Computed values

monoclinic Ca$_{2}$HfTiAs$_{4}$ (space group No. 10) by DFT-r2SCAN → plasma energy ħω_p 2.07 eV, √⟨v_F²⟩ 4.78 ×10⁵ m/s, resistivity–mean free path product (ρλ) 57.1 ×10⁻¹⁶ Ω m², ω$_{p}$,min 1.78 eV, highest plasma frequency ω$_{p}$ in any direction 2.31 eV, figure of merit ρλ along the optimal transport axis 46.7 ×10⁻¹⁶ Ω m²
Y4TeSeS2 (space group P2/m) by DFT-r2SCAN → plasma energy ħω_p 2.74 eV, √⟨v_F²⟩ 4.88 ×10⁵ m/s, resistivity–mean free path product (ρλ) 34.2 ×10⁻¹⁶ Ω m², ω$_{p}$,min 1.59 eV, highest plasma frequency ω$_{p}$ in any direction 3.22 eV, figure of merit ρλ along the optimal transport axis 25.7 ×10⁻¹⁶ Ω m²
Sc7Rh2Te2 (space group Imm2) by DFT-r2SCAN → plasma energy ħω_p 1.51 eV, √⟨v_F²⟩ 1.62 ×10⁵ m/s, resistivity–mean free path product (ρλ) 38.0 ×10⁻¹⁶ Ω m², ω$_{p}$,min 0.98 eV, highest plasma frequency ω$_{p}$ in any direction 2.10 eV, figure of merit ρλ along the optimal transport axis 21.1 ×10⁻¹⁶ Ω m²
monoclinic HfPd$_{2}$Au$_{4}$ (space group No. 12) by DFT-r2SCAN → plasma energy ħω_p 4.44 eV, √⟨v_F²⟩ 5.81 ×10⁵ m/s, resistivity–mean free path product (ρλ) 15.3 ×10⁻¹⁶ Ω m², ω$_{p}$,min 3.78 eV, highest plasma frequency ω$_{p}$ in any direction 4.81 eV, figure of merit ρλ along the optimal transport axis 13.1 ×10⁻¹⁶ Ω m²
trigonal Ta$_{3}$NbMn$_{8}$ (space group No. 156) by DFT-r2SCAN → plasma energy ħω_p 1.91 eV, √⟨v_F²⟩ 1.65 ×10⁵ m/s, resistivity–mean free path product (ρλ) 24.5 ×10⁻¹⁶ Ω m², ω$_{p}$,min 1.72 eV, highest plasma frequency ω$_{p}$ in any direction 2.25 eV, figure of merit ρλ along the optimal transport axis 17.8 ×10⁻¹⁶ Ω m²
CsAg3Cl6 (space group P1) by r2SCAN+rVV10 → plasma energy ħω_p 0.48 eV, √⟨v_F²⟩ 1.73 ×10⁵ m/s, resistivity–mean free path product (ρλ) 449 ×10⁻¹⁶ Ω m², ω$_{p}$,min 0.32 eV, highest plasma frequency ω$_{p}$ in any direction 0.65 eV, figure of merit ρλ along the optimal transport axis 276 ×10⁻¹⁶ Ω m²
tetragonal LaRu$_{2}$SiAs (space group No. 107) by DFT-r2SCAN → plasma energy ħω_p 3.98 eV, √⟨v_F²⟩ 4.86 ×10⁵ m/s, resistivity–mean free path product (ρλ) 16.6 ×10⁻¹⁶ Ω m², ω$_{p}$,min 3.20 eV, highest plasma frequency ω$_{p}$ in any direction 5.19 eV, figure of merit ρλ along the optimal transport axis 10.2 ×10⁻¹⁶ Ω m²
tetragonal Sc$_{3}$Ru$_{2}$Zn (space group No. 123) by DFT-r2SCAN → plasma energy ħω_p 5.57 eV, √⟨v_F²⟩ 5.72 ×10⁵ m/s, resistivity–mean free path product (ρλ) 9.60 ×10⁻¹⁶ Ω m², ω$_{p}$,min 5.55 eV, highest plasma frequency ω$_{p}$ in any direction 5.61 eV, figure of merit ρλ along the optimal transport axis 9.13 ×10⁻¹⁶ Ω m²
rhombohedral Fe$_{3}$Rh$_{4}$Zn (space group No. 166) by DFT-r2SCAN → plasma energy ħω_p 4.40 eV, √⟨v_F²⟩ 5.73 ×10⁵ m/s, resistivity–mean free path product (ρλ) 23.1 ×10⁻¹⁶ Ω m², ω$_{p}$,min 4.38 eV, highest plasma frequency ω$_{p}$ in any direction 4.40 eV, figure of merit ρλ along the optimal transport axis 21.5 ×10⁻¹⁶ Ω m²
orthorhombic Sr$_{6}$Ga$_{5}$ (space group No. 71) by DFT-r2SCAN → plasma energy ħω_p 1.84 eV, √⟨v_F²⟩ 3.18 ×10⁵ m/s, resistivity–mean free path product (ρλ) 53.9 ×10⁻¹⁶ Ω m², ω$_{p}$,min 1.68 eV, highest plasma frequency ω$_{p}$ in any direction 1.96 eV, figure of merit ρλ along the optimal transport axis 47.5 ×10⁻¹⁶ Ω m²
Sr2PtGa3 (space group P63/mmc) by DFT-r2SCAN → plasma energy ħω_p 3.61 eV, √⟨v_F²⟩ 5.90 ×10⁵ m/s, resistivity–mean free path product (ρλ) 23.0 ×10⁻¹⁶ Ω m², ω$_{p}$,min 3.11 eV, highest plasma frequency ω$_{p}$ in any direction 3.84 eV, figure of merit ρλ along the optimal transport axis 20.8 ×10⁻¹⁶ Ω m²
cubic Nb$_{6}$PtCu (space group No. 200) by DFT-r2SCAN → plasma energy ħω_p 3.37 eV, √⟨v_F²⟩ 2.36 ×10⁵ m/s, resistivity–mean free path product (ρλ) 11.4 ×10⁻¹⁶ Ω m²
tetragonal Ti$_{2}$VAg (space group No. 123) by DFT-r2SCAN → plasma energy ħω_p 3.80 eV, √⟨v_F²⟩ 3.60 ×10⁵ m/s, resistivity–mean free path product (ρλ) 13.1 ×10⁻¹⁶ Ω m², ω$_{p}$,min 3.70 eV, highest plasma frequency ω$_{p}$ in any direction 4.00 eV, figure of merit ρλ along the optimal transport axis 11.9 ×10⁻¹⁶ Ω m²
Sc8NSe4S3 (space group R-3m) by DFT-r2SCAN → plasma energy ħω_p 2.71 eV, √⟨v_F²⟩ 3.35 ×10⁵ m/s, resistivity–mean free path product (ρλ) 25.1 ×10⁻¹⁶ Ω m², ω$_{p}$,min 2.00 eV, highest plasma frequency ω$_{p}$ in any direction 3.00 eV, figure of merit ρλ along the optimal transport axis 21.0 ×10⁻¹⁶ Ω m²
hexagonal Hf$_{4}$C$_{3}$As (space group No. 194) by DFT-r2SCAN → plasma energy ħω_p 4.11 eV, √⟨v_F²⟩ 6.79 ×10⁵ m/s, resistivity–mean free path product (ρλ) 20.1 ×10⁻¹⁶ Ω m², ω$_{p}$,min 1.93 eV, highest plasma frequency ω$_{p}$ in any direction 4.85 eV, figure of merit ρλ along the optimal transport axis 14.4 ×10⁻¹⁶ Ω m²
monoclinic Ca$_{3}$NiPd (space group No. 11) by DFT-r2SCAN → plasma energy ħω_p 2.57 eV, √⟨v_F²⟩ 3.48 ×10⁵ m/s, resistivity–mean free path product (ρλ) 28.9 ×10⁻¹⁶ Ω m², ω$_{p}$,min 2.40 eV, highest plasma frequency ω$_{p}$ in any direction 2.74 eV, figure of merit ρλ along the optimal transport axis 22.5 ×10⁻¹⁶ Ω m²